RPBE on r²SCAN geometries gives one impact of a neutral 15 eV Ar atom on F-terminated Si(100)-(2×1) (one F per dimer atom) (incident along the normal, aimed at a point 0.1 Å from the highest atom, which is F, on a line that passes 0.11 Å from F 1.5 Å above the top and 0.60 Å from Si at the top, slab at 0 K) (remark: not checked against measurements; one trajectory, not a mean) an energy of the relaxed post-impact slab and all outgoing species at rest, relative to the initial slab plus the isolated projectile of 3.76 eV.

r2SCAN gives one impact of a neutral 5 eV O atom on bare monoclinic HfO2(-111) (incident along the normal, on a line that passes 0.80 Å from O 1.2 Å below the top and 1.59 Å from Hf 1.2 Å below the top, slab at 0 K) (remark: not checked against measurements; one trajectory, not a mean) a lasting energy change (of the relaxed slab holding the O and whatever left it, at rest, over the untouched slab and the free projectile) of -2.35 eV.